Calculated properties

## ordered In0.8Ga0.2As in No. 82, at the lattice parameters of In4GaP5
HSE06 results
computed band gap: 1.19 eV
lab value: In0.8Ga0.2As (alloy, F-43m): band gap 0.51 eV (film, 300 K, direct, epitaxial single crystal on (100) GaAs, n = 1e17 to 1e18 cm-3, electroreflectance)

## ZrMoSi4C6 in No. 25
PBEsol results
lowest optical phonon at the zone centre (negative if imaginary): 64.04 cm⁻¹

## LiInS2 in No. 164
WC results
formation energy: -0.99 eV per atom

## O1-NiO2, ε = +1.6% along [1-100], all other strain components zero
HSE06+D3 results
computed band gap: 2.55 eV

## ordered Cs1.5Li1.5P in No. 166
PBEsol results
bulk modulus: 17 GPa

## RbH2SeI in No. 51
PBEsol results
bulk modulus: 7 GPa

## Lu2Sc2S4Br3Cl in No. 42
r2SCANh results
remark: doubtful: it includes the strain energy of another functional's geometry
energy of mixing from LuScS2Br2 and LuScS2Cl2 in the Pmm2 structure: 2.347 meV/atom

## MoVTe4 in No. 187
rVV10 results
formation energy: -0.20 eV per atom

## ordered Cd0.5Hg0.5Se in No. 115, P = 8 GPa
PBEsol results
remark: without LO-TO splitting
highest zone-center phonon: 227 cm⁻¹

## W2Ru3Ag3 in Amm2
LDA results
remark: doubtful: it includes the strain energy of another functional's geometry
formation energy: 0.43 eV per atom

## BeZnTe2 in No. 115
WC results
computed band gap: 1.78 eV

## Ta4W5 in No. 164
AM05 results
density of states within about 0.2 eV of the Fermi level: 0.644 states/eV per atom

## In3GaAsSb3 in R3m
PET-MAD-S 1.6 (machine-learned potential) results
shear modulus (Hill average): 23.01 GPa
Young's modulus (Hill average): 59.25 GPa
elastic constant C11: 81.14 GPa
elastic constant C12: 30.42 GPa
elastic constant C13: 26.82 GPa
elastic constant C33: 88.02 GPa

## InCu3O2 in R-3m
r²SCAN results
elastic constant C33: 80.91 GPa
elastic constant C44: 4.35 GPa
Poisson's ratio (Hill average): 0.421
longitudinal speed of sound in a polycrystal: 3.380 km/s
transverse speed of sound in a polycrystal: 1.246 km/s
elastic Debye temperature: 168.0 K

## Ba2YAu5S6 in No. 12
r²SCAN results
lowest optical phonon at the zone centre (negative if imaginary): 18.48 cm⁻¹

## infinite-layer CaCuO2, biaxially strained by -1.6% in the (110) plane
WC results
volume: 11.3 Å³ per atom